crystal	space group	method	CBM effective mass [m_0]
HfZrO4 (HZO)	I41/a, #88	DFT (PBE)	0.87
c-boron arsenide	-	DFT (PBEsol)	0.29